First-principles data

Q: What does r²SCAN give for a neutral O vacancy in Tl4RhRu3O14 (R-3m) (O-rich)?
A: The defect formation energy is 0.52 eV.

Task: estimate the r2SCAN+rVV10 result for a neutral Te vacancy in Bi3Ba7KTe3 (R3, No. 146) (under tellurium-rich conditions).
Answer: defect formation energy 4.63 eV

Task: estimate the r²SCAN result for a neutral Pt vacancy in Pt3In5 (I4/mmm) (Pt-rich).
Answer: defect formation energy -0.30 eV

Q: What does r²SCAN give for a neutral Nb vacancy in fergusonite lutetium orthoniobate (under niobium-rich conditions)?
A: The defect formation energy is 13.95 eV.

Task: estimate the r2SCAN+rVV10 result for a neutral Sn vacancy in Sn3Pb7Au3Pt7Zr4Sc3Th3 (R3m, No. 160) (under tin-rich conditions).
Answer: defect formation energy 4.71 eV

Q: What does r²SCAN give for a neutral O vacancy in Ta4Ir4Sr4Ba3KO24 (P-42m, No. 111) (under oxygen-rich conditions)?
A: The defect formation energy is 4.45 eV.

Task: estimate the HSE06 result for a neutral Se vacancy in Mg2AlSiSe4 (P-3m1) (Se-rich).
Answer: defect formation energy 2.33 eV

Q: What does r²SCAN give for a neutral N vacancy in ScHf6N8 (Fm-3m) (N-rich)?
A: The defect formation energy is 3.84 eV.

Q: What does r2SCAN+rVV10 give for a neutral Ag vacancy in TaAgCs2TeS3 (Cc, No. 9) (under silver-rich conditions)?
A: The defect formation energy is 1.34 eV.

Q: What does r²SCAN give for a neutral S vacancy in Ba2Cu2ThS5 (C2/m) (S-rich)?
A: The defect formation energy is 3.79 eV.

Task: estimate the r2SCAN+rVV10 result for a neutral Te vacancy in Te2Se (P63mc, No. 186) (under tellurium-rich conditions).
Answer: defect formation energy 0.82 eV

Task: estimate the r2SCAN+rVV10 result for a neutral Sb vacancy in NaSbTe2 (R-3m) (Sb-rich).
Answer: defect formation energy 2.27 eV

Task: estimate the r²SCAN result for a neutral O vacancy in Al10Zn4MgO20 (R3m, No. 160) (under oxygen-rich conditions).
Answer: defect formation energy 5.46 eV

Q: What does PBEsol give for a neutral Zr vacancy in Ga2AgZr7 (P4/mmm, No. 123) (under zirconium-rich conditions)?
A: The defect formation energy is 1.81 eV.

Task: estimate the r2SCAN+rVV10 result for a neutral Li vacancy in GaIn2LiSb2Te2 (P-4m2, No. 115) (under lithium-rich conditions).
Answer: defect formation energy 2.42 eV

Task: estimate the r²SCAN result for a neutral Co vacancy in AlCo2Ge (Fm-3m, No. 225) (under cobalt-rich conditions).
Answer: defect formation energy 0.56 eV